According to HSE06-D3(BJ)//r2SCAN+rVV10 with a CCSD(T) cluster correction, the reaction O-Ge(OMe)3* + H2O → O-Ge(OH)(OMe)2* + MeOH (co-reactant's ligand exchange; following O-H* + Ge(OMe)4 → O-Ge(OMe)3* + MeOH; the grafted Ge is bonded to one O of the surface) on hydroxylated α-cristobalite SiO2(101) (single silanols, 4.9 OH/nm²) (1.63 nm² supercell) (remark: not checked against measurements) has a reactant adsorption energy (negative if bound) of -0.75 eV, a reaction energy after byproduct desorption, relative to the separated reactants of 0.19 eV, a pre-desorption reaction energy E_rxn (vs. separated reactants) of -0.57 eV and an E_des of the gas-phase product of 0.75 eV.